Q: What does PBEsol give for hexagonal Cu2Ge3 (#194)?
A: The ρ is 7.152 g/cm^3, the mean nearest-neighbour distance is 2.479 Å, the cell length a is 3.968 Å, the c-axis length is 11.75 Å and the ⟨d_NN⟩ (Cu site, 8-fold coordination) is 2.517 Å.

Q: What does r²SCAN give for orthorhombic RuNb3CrN5 (#44)?
A: The ρ is 8.097 g/cm^3, the mean nearest-neighbour distance is 2.125 Å, the cell length a is 3.082 Å, the lattice parameter b is 4.265 Å, the c-axis length is 15.66 Å and the ⟨d_NN⟩ (Ru site, 6-fold coordination) is 2.194 Å.

Q: What does r²SCAN give for Y4Ir7Pb6 (Im-3m)?
A: The ρ is 14.00 g/cm^3, the mean nearest-neighbour distance is 2.858 Å, the cell length a is 8.873 Å and the ⟨d_NN⟩ (Pb site, 5-fold coordination) is 2.774 Å.

Task: estimate the r²SCAN result for triclinic GeSiO4 (#1).
Answer: ρ 2.465 g/cm^3 and mean nearest-neighbour distance 1.645 Å

Task: estimate the r²SCAN result for rhombohedral HgCd6S3Se4 (#160).
Answer: ρ 6.939 g/cm^3, mean nearest-neighbour distance 2.786 Å, cell length a 3.961 Å, c-axis length 68.03 Å and ⟨d_NN⟩ (Hg site, 6-fold coordination) 2.828 Å

Task: estimate the PBEsol result for FeGaSi (C2/m).
Answer: ρ 6.224 g/cm^3, mean nearest-neighbour distance 2.377 Å, cell length a 7.381 Å, lattice parameter b 3.481 Å, c-axis length 7.367 Å and interaxial angle β in the conventional cell 120.0 degrees

Q: What does r²SCAN give for rhombohedral WTa2Mo2C5 (#160)?
A: The ρ is 12.37 g/cm^3, the mean nearest-neighbour distance is 2.189 Å, the cell length a is 3.116 Å, the c-axis length is 38.22 Å and the ⟨d_NN⟩ (Ta site, 6-fold coordination) is 2.219 Å.

Task: estimate the PBEsol result for rhombohedral Ca2Co3Cd (#166).
Answer: ρ 6.050 g/cm^3, mean nearest-neighbour distance 2.720 Å, cell length a 5.097 Å, c-axis length 13.52 Å and ⟨d_NN⟩ (Cd site, 12-fold coordination) 2.857 Å

Q: What does r²SCAN give for monoclinic Ba2Zn2Ge (#15)?
A: The ρ is 5.484 g/cm^3, the mean nearest-neighbour distance is 2.911 Å, the lattice parameter b is 6.204 Å, the c-axis length is 8.311 Å and the interaxial angle β in the conventional cell is 102.3 degrees.

Q: What does PBEsol give for Gd3Si2 (P4/mbm)?
A: The ρ is 7.516 g/cm^3, the mean nearest-neighbour distance is 2.793 Å, the cell length a is 7.504 Å, the c-axis length is 4.143 Å and the average distance from the Gd site to its first coordination shell is 3.035 Å.

Task: estimate the r²SCAN result for trigonal NbNi2Cu3Al2 (#156).
Answer: ρ 7.144 g/cm^3, mean nearest-neighbour distance 2.420 Å, cell length a 4.024 Å, c-axis length 7.540 Å and ⟨d_NN⟩ (Ni site, 11-fold coordination) 2.553 Å

Task: estimate the r²SCAN result for tetragonal Fe4Ir2GaSn (#115).
Answer: ρ 12.00 g/cm^3, mean nearest-neighbour distance 2.594 Å, cell length a 4.232 Å, c-axis length 6.151 Å and ⟨d_NN⟩ (Sn site, 8-fold coordination) 2.661 Å

Q: What does r²SCAN give for monoclinic TaNb4 (#12)?
A: The ρ is 10.18 g/cm^3, the mean nearest-neighbour distance is 2.841 Å, the cell length a is 13.64 Å, the lattice parameter b is 4.659 Å, the c-axis length is 2.864 Å and the interaxial angle β in the conventional cell is 98.14 degrees.

Q: What does r²SCAN give for tetragonal FeIr4In3 (#123)?
A: The ρ is 15.18 g/cm^3, the mean nearest-neighbour distance is 2.735 Å, the cell length a is 4.276 Å, the c-axis length is 6.993 Å and the ⟨d_NN⟩ (In site, 8-fold coordination) is 2.781 Å.

Task: estimate the r²SCAN result for orthorhombic Sc4BiS3 (#47).
Answer: ρ 4.984 g/cm^3, mean nearest-neighbour distance 2.644 Å, cell length a 3.801 Å, lattice parameter b 5.492 Å, c-axis length 7.741 Å and ⟨d_NN⟩ (S site, 6-fold coordination) 2.687 Å

Q: What does r²SCAN give for rhombohedral WTi3S4Se4 (#160)?
A: The ρ is 5.156 g/cm^3, the mean nearest-neighbour distance is 2.461 Å, the cell length a is 7.147 Å, the c-axis length is 16.85 Å and the ⟨d_NN⟩ (Ti site, 6-fold coordination) is 2.495 Å.

Q: What does r²SCAN give for orthorhombic Au5Al3 (#65)?
A: The ρ is 13.48 g/cm^3, the mean nearest-neighbour distance is 2.718 Å, the cell length a is 6.879 Å, the lattice parameter b is 8.723 Å, the c-axis length is 4.377 Å and the average distance from the Au site to its first coordination shell is 2.893 Å.

Task: estimate the r²SCAN result for orthorhombic MnPd3Au4 (#71).
Answer: ρ 14.86 g/cm^3, mean nearest-neighbour distance 2.793 Å, cell length a 3.987 Å, lattice parameter b 4.059 Å, c-axis length 16.04 Å and ⟨d_NN⟩ (Au site, 12-fold coordination) 2.860 Å

Q: What does r2SCAN+D3(BJ) give for trigonal NbMo3Se6Te2 (#156)?
A: The ρ is 6.983 g/cm^3, the mean nearest-neighbour distance is 2.579 Å, the cell length a is 3.396 Å, the c-axis length is 26.41 Å and the ⟨d_NN⟩ (Nb site, 6-fold coordination) is 2.666 Å.

Q: What does r²SCAN give for orthorhombic Nb2P3 (#63)?
A: The ρ is 5.745 g/cm^3, the mean nearest-neighbour distance is 2.511 Å, the cell length a is 3.196 Å, the lattice parameter b is 24.06 Å, the c-axis length is 4.191 Å and the average distance from the P site to its first coordination shell is 2.526 Å.

Q: What does PBEsol give for monoclinic Cu2ZnSiS3Te (#9)?
A: The ρ is 4.703 g/cm^3, the mean nearest-neighbour distance is 2.265 Å, the cell length a is 10.78 Å, the lattice parameter b is 7.685 Å, the c-axis length is 7.577 Å and the interaxial angle β in the conventional cell is 90.01 degrees.

Task: estimate the PBEsol result for orthorhombic ZrS2 (#29).
Answer: ρ 4.422 g/cm^3, mean nearest-neighbour distance 2.515 Å, cell length a 6.377 Å, lattice parameter b 6.014 Å, c-axis length 6.084 Å and average distance from the S site to its first coordination shell 2.605 Å
Measurements on ZrS2 (P-3m1) find a density of 3.78 g/cm³.

Task: estimate the r²SCAN result for Ge2Sn2S3Se (R-3m).
Answer: ρ 5.122 g/cm^3, mean nearest-neighbour distance 2.802 Å, cell length a 3.987 Å, c-axis length 39.40 Å and ⟨d_NN⟩ (Ge site, 6-fold coordination) 2.744 Å

Task: estimate the r²SCAN result for trigonal TaSi5CGe5 (#156).
Answer: ρ 4.854 g/cm^3, mean nearest-neighbour distance 2.283 Å, cell length a 3.761 Å, c-axis length 19.45 Å and ⟨d_NN⟩ (Ta site, 4-fold coordination) 2.534 Å

Task: estimate the r²SCAN result for rhombohedral Ga5As4Sb (#166).
Answer: ρ 6.418 g/cm^3, mean nearest-neighbour distance 2.639 Å, cell length a 3.800 Å, c-axis length 47.79 Å and ⟨d_NN⟩ (Ga site, 6-fold coordination) 2.717 Å

Task: estimate the r²SCAN result for InB3SbAs3 (P1).
Answer: ρ 5.658 g/cm^3, mean nearest-neighbour distance 2.177 Å, cell length a 6.421 Å, lattice parameter b 7.327 Å, c-axis length 7.468 Å and ⟨d_NN⟩ (B site, 4-fold coordination) 2.203 Å

Q: What does PBEsol give for trigonal SnHg3STe3 (#156)?
A: The ρ is 7.148 g/cm^3, the mean nearest-neighbour distance is 2.761 Å, the cell length a is 4.682 Å, the c-axis length is 13.89 Å and the ⟨d_NN⟩ (Hg site, 4-fold coordination) is 2.820 Å.

Task: estimate the r²SCAN result for orthorhombic CdHg4SeTe4 (#44).
Answer: ρ 7.320 g/cm^3, mean nearest-neighbour distance 2.772 Å, cell length a 4.593 Å, lattice parameter b 22.94 Å, c-axis length 6.476 Å and ⟨d_NN⟩ (Hg site, 4-fold coordination) 2.821 Å

Task: estimate the r²SCAN result for trigonal Sr2In6Ge (#164).
Answer: ρ 6.252 g/cm^3, mean nearest-neighbour distance 3.057 Å, cell length a 6.684 Å, c-axis length 6.431 Å and ⟨d_NN⟩ (Ge site, 6-fold coordination) 2.923 Å

Task: estimate the r²SCAN result for CdSn3Te4 (R-3m).
Answer: ρ 6.507 g/cm^3, mean nearest-neighbour distance 3.132 Å, cell length a 4.467 Å, c-axis length 86.74 Å and ⟨d_NN⟩ (Te site, 6-fold coordination) 3.150 Å

Task: estimate the PBEsol result for tetragonal CeOF (#129).
Answer: ρ 7.503 g/cm^3, mean nearest-neighbour distance 2.346 Å, cell length a 3.509 Å, c-axis length 6.295 Å and ⟨d_NN⟩ (O site, 13-fold coordination) 2.775 Å

Q: What does r²SCAN give for tetragonal RhPt5Ag4 (#123)?
A: The ρ is 15.82 g/cm^3, the mean nearest-neighbour distance is 2.748 Å, the cell length a is 2.765 Å, the c-axis length is 20.73 Å and the ⟨d_NN⟩ (Ag site, 12-fold coordination) is 2.845 Å.